- diamond-cubic elemental silicon, at 1.5 GPa: GGA-PBE calculated band gap 0.51 eV [experiment: Si (cubic, Fd-3m) at ambient pressure: band gap 1.12 eV (298 K)]
- ordered InSb0.1P0.3As0.6 (space group P1), +1.5% shear strain between [001] and [100]: DFT-LDA calculated band gap 0.00 eV
- ordered Al0.25Ga0.75Bi (space group P-43m): GGA-PBE calculated band gap 0.00 eV
- 1T-stannic selenide, +2% biaxial strain in the (0001) plane, other dimensions held: LDA+SOC (remark: doubtful: the gap is so narrow that the bands may be crossed or inverted) calculated band gap 0.11 eV [experiment: unstrained SnSe2 (CdI2 type (C6), P-3m1): band gap 1.0 eV (indirect)]